HSE06 run on Y4Au3Zn (No. 123), -3% biaxial strain parallel to (001), zero out-of-plane strain finished: density of states within about 0.2 eV of the Fermi energy = 0.455 states/eV per atom, E_strain = 26.65 meV/atom, mean in-plane stress (negative in compression) = -6.500 GPa
r²SCAN run on MoIr2Co (No. 63) finished: density of states within about 0.2 eV of the Fermi energy = 0.850 states/eV per atom
BEEF-vdW run on NbSi3C4 (No. 38), pressure: 6 GPa finished: density of states within about 0.2 eV of the Fermi energy = 0.281 states/eV per atom
AM05 run on Ru2CuAl6 (C2/m), at 5 GPa finished: density of states within about 0.2 eV of the Fermi energy = 0.201 states/eV per atom
HSE06 run on Nb3Ti2Mo2 (R-3m) finished: density of states within about 0.2 eV of the Fermi energy = 0.811 states/eV per atom
revTPSS run on MnFeCo2Ni4 (No. 25), under biaxial strain of -4.5% in the (001) plane finished: density of states within about 0.2 eV of the Fermi energy = 0.835 states/eV per atom, spin polarization around the Fermi energy = -41.74 %, maximum spin magnetic moment on a single atom = 3.168 Bohr magnetons
r²SCAN run on CaPtGa6 (No. 123) finished: density of states within about 0.2 eV of the Fermi energy = 0.285 states/eV per atom
GGA-PBEsol run on YCo2P2 (No. 129), at the lattice parameters of YRh2P2 finished: density of states within about 0.2 eV of the Fermi energy = 0.582 states/eV per atom, spin polarization around the Fermi energy = 4.73 %, maximum spin magnetic moment on a single atom = 0.699 Bohr magnetons
r²SCAN+SOC run on Zr3Rh2Ga4 (No. 174) finished: density of states within about 0.2 eV of the Fermi energy = 0.349 states/eV per atom
GGA-PBEsol run on Sc5AsO4 (No. 71) finished: density of states within about 0.2 eV of the Fermi energy = 0.465 states/eV per atom, Hill-averaged shear modulus GH = 76.99 GPa, Hill Young's modulus EH = 196.5 GPa, Poisson's ratio (Voigt–Reuss–Hill average) = 0.276, polycrystalline P-wave velocity = 7.226 km/s, aggregate shear-wave velocity VS = 4.019 km/s
vdW-DF-cx run on tin(IV) selenide (SnSe2) (No. 166) finished: density of states within about 0.2 eV of the Fermi energy = 0.187 states/eV per atom, mean Fermi velocity ⟨vF⟩ = 2.665 10⁵ m/s, Hill-averaged shear modulus GH = 16.59 GPa, Hill Young's modulus EH = 42.01 GPa, C11 = 97.76 GPa, C12 = 25.90 GPa
PBEsol+SOC run on UAg2Si2 (No. 129) finished: density of states within about 0.2 eV of the Fermi energy = 1.499 states/eV per atom, maximum spin magnetic moment on a single atom = 1.912 Bohr magnetons, largest single-atom μ_orb (magnitude) = 2.931 Bohr magnetons